DFT results

Task: estimate the DFT-PBEsol result for PtIrSi2 [Pmc21].
Answer: lattice constant a 3.544 Å, lattice constant b 6.020 Å, lattice constant c 5.437 Å, density 12.70 g/cm³, mean distance to the nearest neighbour 2.408 Å and shortest distance from Si to its first shell of neighbours 2.398 Å

Task: estimate the DFT (LDA) result for NbTaK2O6 [R3m] (biaxially strained by -0.75% in the (0001) plane).
Answer: lattice constant a 5.539 Å, lattice constant c 13.77 Å, density 6.103 g/cm³ and strain normal to the (0001) plane 0.554 %

Task: estimate the DFT-PBE result for ZnCdTe2 [P-4m2] (under uniaxial strain of +1.6% in the [001] direction).
Answer: lattice constant a 4.484 Å, lattice constant c 6.543 Å, density 5.465 g/cm³, mean distance to the nearest neighbour 2.739 Å, shortest distance from Zn to its first shell of neighbours 2.701 Å and longest distance from Zn to its first shell of neighbours 2.701 Å

Q: What does DFT (r2SCAN) give for SnSi3 [P3m1]?
A: The lattice constant a is 4.025 Å, the lattice constant c is 6.687 Å, the density is 3.592 g/cm³, the mean distance to the nearest neighbour is 2.421 Å, the shortest distance from Sn to its first shell of neighbours is 2.527 Å and the longest distance from Sn to its first shell of neighbours is 2.606 Å.

Q: What does DFT (r2SCAN) give for MoNb5C3B3 [P3m1] (under 5 GPa pressure)?
A: The lattice constant a is 3.244 Å, the lattice constant c is 14.96 Å, the density is 7.659 g/cm³, the mean distance to the nearest neighbour is 2.195 Å, the shortest distance from B to its first shell of neighbours is 2.053 Å and the longest distance from B to its first shell of neighbours is 2.635 Å.

Task: estimate the DFT-PBEsol result for Ge15Si [Pm].
Answer: lattice constant a 6.919 Å, lattice constant b 4.009 Å, lattice constant c 13.12 Å, density 5.101 g/cm³, mean distance to the nearest neighbour 2.446 Å and β of the conventional cell 90.01 °

Q: What does DFT (r2SCAN) give for a free-standing 2D crystal of In3TeSeS?
A: The lattice constant a is 4.091 Å, the lattice constant b is 21.12 Å, the mean distance to the nearest neighbour is 2.627 Å and the height between the outermost atoms is 5.824 Å.

Task: estimate the PBE+D3(BJ) result for W3ReS2Se6 [Pm] (+0.5% biaxial strain in the (001) plane).
Answer: lattice constant a 5.634 Å, lattice constant b 3.234 Å, lattice constant c 12.61 Å, density 9.218 g/cm³, mean distance to the nearest neighbour 2.486 Å and shortest distance from S to its first shell of neighbours 2.418 Å